Computed values

## alpha-Al2O3 [R-3c], Si on Al's site next to a vacancy of O, charge 0, spin 1/2, about C1 symmetry, nucleus: O with 1 Si at 1.78 Å and 3 Al at 1.86 to 2.03 Å, 1.78 Å from the atom with the most spin
r2SCAN on HSE06 geometries results
remark: this charge is never the stable one; in a test radical the isotropic part was over 25% off the all-electron value
isotropic ¹⁷O hyperfine coupling a: -38.1 MHz
axial ¹⁷O hyperfine coupling b (A∥ = a + 2b): -4.17 MHz

## monoclinic hafnium dioxide, Fe_{i}, charge +1, spin 3/2, about Ci symmetry, nucleus: O with 1 Fe at 2.01 Å and 3 Hf at 2.09 to 2.18 Å, 2.01 Å from the atom with the most spin, mean of 2 alike
hybrid DFT (HSE06) results
isotropic ¹⁷O hyperfine coupling a: -9.84 MHz
axial ¹⁷O hyperfine coupling b (A∥ = a + 2b): -1.91 MHz
net spin on the atom (in its Voronoi cell): 0.044 electrons
net s spin on the atom (in its PAW sphere): 0.003 electrons
net p spin on the atom (in its PAW sphere): 0.032 electrons

## alpha-quartz silicon dioxide [P3221], (B_{Si}–F_{O}) defect complex, charge -1, spin 1/2, about C1 symmetry, nucleus: O with 2 Si at 1.61 Å, 3.91 Å from the atom with the most spin
PBEsol on HSE06 geometries results
remark: this charge is never the stable one
isotropic ¹⁷O hyperfine coupling a: -6.64 MHz
axial ¹⁷O hyperfine coupling b (A∥ = a + 2b): -0.74 MHz
quadrupole coupling eQVzz/h of ¹⁷O: -5.07 MHz
net spin on the atom (in its Voronoi cell): 0.005 electrons

## HfSiO4 [I41/amd], vacancy of Hf, charge +2, spin 1, about C2 symmetry, nucleus: O with 1 Si at 1.70 Å and 1 Hf at 2.34 Å, with the most spin, mean of 2 alike
hybrid DFT (HSE06) results
remark: the state is in doubt
isotropic ¹⁷O hyperfine coupling a: -21.9 MHz
axial ¹⁷O hyperfine coupling b (A∥ = a + 2b): -65.2 MHz
quadrupole coupling eQVzz/h of ¹⁷O: -14.4 MHz
field-gradient asymmetry η: 0.34
net spin on the atom (in its Voronoi cell): 0.876 electrons
net s spin on the atom (in its PAW sphere): 0.012 electrons

## β-gallia, As_{O}, charge 0, spin 1/2, on the O site with 3 Ga at a mean 1.91 Å, about Cs symmetry, nucleus: O with 3 Ga at 1.86 to 1.95 Å, 2.81 Å from the atom with the most spin, mean of 2 alike
DD-PBE0 on HSE06 geometries results
remark: this charge is never the stable one
isotropic ¹⁷O hyperfine coupling a: -42.9 MHz
axial ¹⁷O hyperfine coupling b (A∥ = a + 2b): -9.57 MHz
quadrupole coupling eQVzz/h of ¹⁷O: 5.37 MHz
net spin on the atom (in its Voronoi cell): 0.064 electrons

## monoclinic zirconium oxide, (H_{i}–O_{i}) defect complex, charge 0, spin 1/2, about C1 symmetry, nucleus: O with 1 O at 2.04 Å, 3 Zr at 2.20 to 2.22 Å and 1 H at 2.31 Å, with the most spin
hybrid DFT (HSE06) results
remark: this charge is never the stable one
isotropic ¹⁷O hyperfine coupling a: -47.8 MHz
axial ¹⁷O hyperfine coupling b (A∥ = a + 2b): -112 MHz
quadrupole coupling eQVzz/h of ¹⁷O: -10.4 MHz
field-gradient asymmetry η: 0.17
net spin on the atom (in its Voronoi cell): 0.689 electrons
net s spin on the atom (in its PAW sphere): 0.011 electrons

## wurtzite ZnO [P63mc], vacancy of O next to a vacancy of O, charge +1, spin 1/2, about C1 symmetry, nucleus: O with 4 Zn at 1.95 to 1.99 Å, 1.95 Å from the atom with the most spin
r2SCAN on HSE06 geometries results
remark: this charge is never the stable one; in a test radical the isotropic part was over 25% off the all-electron value
isotropic ¹⁷O hyperfine coupling a: -15.4 MHz
axial ¹⁷O hyperfine coupling b (A∥ = a + 2b): -3.99 MHz

## cassiterite (stannic oxide), N_{O}, charge 0, spin 1/2, about C2v symmetry, nucleus: O with 3 Sn at 2.06 to 2.07 Å, 2.93 Å from the atom with the most spin, mean of 4 alike, the higher in isotropic coupling's size of 2 such
DD-PBE0 on HSE06 geometries results
isotropic ¹⁷O hyperfine coupling a: -2.62 MHz
axial ¹⁷O hyperfine coupling b (A∥ = a + 2b): -2.42 MHz
quadrupole coupling eQVzz/h of ¹⁷O: 6.48 MHz
net spin on the atom (in its Voronoi cell): 0.012 electrons

## monoclinic indium gallium zinc oxide [P2/m], Os_{Ga}, Ga and Zn ordered in rows, charge +3, spin 1, about Cs symmetry, nucleus: O with 1 Ga at 1.93 Å, 1 Os at 2.06 Å and 2 Zn at 2.10 Å, 2.06 Å from the atom with the most spin
PBEsol on HSE06 geometries results
isotropic ¹⁷O hyperfine coupling a: 1.65 MHz
axial ¹⁷O hyperfine coupling b (A∥ = a + 2b): 1.46 MHz
net spin on the atom (in its Voronoi cell): 0.041 electrons

## sinoite (disilicon dinitride oxide), (F_{O}–Va_{N}) defect complex, charge +1, spin 1/2, about C1 symmetry, nucleus: O with 2 Si at 1.61 to 1.63 Å, 1.61 Å from the atom with the most spin
r2SCAN on HSE06 geometries results
remark: this charge is never the stable one; in a test radical the isotropic part was over 25% off the all-electron value
isotropic ¹⁷O hyperfine coupling a: -24.1 MHz
axial ¹⁷O hyperfine coupling b (A∥ = a + 2b): -6.46 MHz

## bixbyite In2O3 [Ia-3], Cu on In's site, charge -1, spin 1/2, on the In site with 6 O at a mean 2.19 Å, about C2 symmetry, nucleus: O with 3 In at 2.07 to 2.14 Å, 2.43 Å from the atom with the most spin, mean of 2 alike
PBEsol on HSE06 geometries results
isotropic ¹⁷O hyperfine coupling a: 11.6 MHz
axial ¹⁷O hyperfine coupling b (A∥ = a + 2b): -3.57 MHz
net spin on the atom (in its Voronoi cell): 0.015 electrons